Simulation summary

When Gd<sub>2</sub>B<sub>4</sub>O<sub>9</sub> (P-1) is calculated with r2SCAN meta-GGA, the maximum local moment m<sub>max</sub> is 6.88 μ_B, the μ<sub>0M</sub> is 0.00 T and the energy of the lowest non-ferromagnetic order relative to the ferromagnetic state is -1 meV per magnetic atom.

We ran r2SCAN meta-GGA on UPt6Ga (Cmmm) (remark: the magnetic order is undecided) and found that its maximum local moment m<sub>max</sub> is 1.52 μ_B, its μ<sub>0M</sub> is 0.13 T, its absolute spin polarisation at the Fermi level is 62 % and its energy of the lowest non-ferromagnetic order relative to the ferromagnetic state is 1.1 meV per magnetic atom.

When WCo2Ir (Cmcm) is calculated with r2SCAN meta-GGA, the maximum local moment m<sub>max</sub> is 1.27 μ_B, the μ<sub>0M</sub> is 0.00 T, the absolute spin polarisation at the Fermi level is 0.00 % and the energy of the lowest non-ferromagnetic order relative to the ferromagnetic state is -12 meV per magnetic atom.

When Cr<sub>8</sub>TiSn<sub>7</sub>As<sub>8</sub>O<sub>48</sub> (C2) is calculated with r2SCAN+U (remark: the magnetic order is undecided), the maximum local moment m<sub>max</sub> is 2.42 μ_B, the μ<sub>0M</sub> is 0.00 T and the energy of the lowest non-ferromagnetic order relative to the ferromagnetic state is -1.3 meV per magnetic atom.